First-principles data

| Crystal | System | Method | Harmonic wavenumber [cm-1] | Anharmonic wavenumber (Morse estimate) [cm-1] | Harmonic wavenumber with D in place of H [cm-1] |
|---|---|---|---|---|---|
| dimerized Si(100) slab (2×1 reconstruction, one terminal H per dimer atom) | band of the Si-H stretch of SiH bonded to three Si (one mode per cell) at the reacting site before the step Si-H* + BCl3 → Si-BCl2* + HCl, simulation cell of 1.2 nm² | r²SCAN+rVV10 | 2156 | 2075 | 1551 |